According to r²SCAN, hexagonal GdInMg (#189) has a states at the Fermi level of 0.15 per eV per atom.